[r2SCAN+rVV10] O vacancy near the a-SiO₂/monolayer-MoS₂ interface, 3.5 Å from interface 2 in a-SiO₂, coordinated by 2 Si (remark: one site in one model; a metastable level in HSE06; includes a wider rearrangement of the stack; not converged with the cell's size; the same calculation in HSE06 missed its lab check): trap level Et(+2/+1) measured from EV of the MoS₂ monolayer = 0.38 eV